Simulation summary

crystal	symmetry	case	method	result	observed
Pd₃Pt₂Ni₃	R3m	under an applied pressure of 4 GPa	DFT-PBEsol	unit cell dimension a 2.675 angstrom; unit-cell edge length c 50.82 angstrom; mass per unit volume 14.01 g/cc; average nearest-neighbor distance 2.581 angstrom; minimum distance from Pt to its nearest neighbors 2.570 angstrom; d_max from Pt to its first coordination shell 2.785 angstrom	-
Nb3W5	Im-3m	-	DFT-r2SCAN	unit cell dimension a 6.422 angstrom; mass per unit volume 15.02 g/cc; average nearest-neighbor distance 2.781 angstrom	-
Mg₂Pb₅S₅Se₂	Cm	uniaxial [010] strain of -2%	DFT-r2SCAN	unit cell dimension a 18.17 angstrom; cell parameter along the b axis 4.005 angstrom; unit-cell edge length c 10.15 angstrom; mass per unit volume 6.740 g/cc; average nearest-neighbor distance 2.755 angstrom; minimum distance from Se to its nearest neighbors 2.836 angstrom	-
Ba4Zr3S10	I4/mmm	-1.5% uniaxial strain along [110]	DFT-HSE06	unit cell dimension a 4.989 angstrom; unit-cell edge length c 35.69 angstrom; mass per unit volume 4.277 g/cc; average nearest-neighbor distance 2.683 angstrom; minimum distance from S to its nearest neighbors 2.489 angstrom; d_max from S to its first coordination shell 2.596 angstrom	-
HfCoNiSi₃	R3m	-	DFT-r2SCAN	unit cell dimension a 3.861 angstrom; unit-cell edge length c 20.04 angstrom; mass per unit volume 7.322 g/cc; average nearest-neighbor distance 2.345 angstrom; minimum distance from Co to its nearest neighbors 2.332 angstrom; d_max from Co to its first coordination shell 2.546 angstrom	-
ReSeTe	P1̄	-	rev-vdW-DF2	unit cell dimension a 6.848 angstrom; cell parameter along the b axis 7.022 angstrom; unit-cell edge length c 7.037 angstrom; mass per unit volume 9.200 g/cc; average nearest-neighbor distance 2.552 angstrom	-
CoFe7B4	Amm2	-	DFT-PBEsol	unit cell dimension a 7.026 angstrom; cell parameter along the b axis 4.152 angstrom; unit-cell edge length c 7.056 angstrom; mass per unit volume 7.955 g/cc; average nearest-neighbor distance 2.101 angstrom; minimum distance from Fe to its nearest neighbors 2.124 angstrom	-
Ti₂BN	Cmcm	uniaxial [010] strain of +1.5%	DFT-r2SCAN	unit cell dimension a 3.127 angstrom; cell parameter along the b axis 17.38 angstrom; unit-cell edge length c 3.005 angstrom; mass per unit volume 4.903 g/cc; average nearest-neighbor distance 1.969 angstrom; minimum distance from Ti to its nearest neighbors 2.028 angstrom	-
PbSiGe₂	Amm2	uniaxial [100] strain of -1.6%	DFT-r2SCAN	unit cell dimension a 4.078 angstrom; cell parameter along the b axis 8.418 angstrom; unit-cell edge length c 12.05 angstrom; mass per unit volume 6.109 g/cc; average nearest-neighbor distance 2.487 angstrom; minimum distance from Si to its nearest neighbors 2.400 angstrom	-
YSc2AlC	P4/mmm	-	DFT-r2SCAN	unit cell dimension a 4.542 angstrom; unit-cell edge length c 4.837 angstrom; mass per unit volume 3.625 g/cc; average nearest-neighbor distance 2.489 angstrom	-
Cu₂O	Fd3̄m	-	DFT-HSE06	unit cell dimension a 8.450 angstrom; mass per unit volume 3.151 g/cc; average nearest-neighbor distance 1.829 angstrom	Cu2O (cuprite, Pn-3m): density = 6.1 g/cm³ (specific gravity)
Ti3CrC4	R-3m	-	DFT-PBEsol	unit cell dimension a 2.986 angstrom; unit-cell edge length c 29.23 angstrom; mass per unit volume 5.376 g/cc; average nearest-neighbor distance 2.101 angstrom	-